Computed values

Formula & Space group & Case & Theory & Result \\
\hline
(010)-oriented β′-molybdenum trioxide surface & - & terminated by 2 O, with Mo2O3 beneath & DFT (r2SCAN) & energy separation of unfilled surface states below the conduction-band bottom 0.20 eV; mean tensile surface stress (τ11 + τ22)/2 1.2 N/m \\
(101)-oriented ErZn12 surface & I4/mmm, no. 139 & Zn-terminated, with 4 Zn beneath and, on the other side, Zn-terminated, with ErZn4 beneath & DFT (r2SCAN) & averaged surface energy E_surf 1.08 J m-2; average of the principal surface stresses (mean of both faces, tension positive) 0.7 N/m \\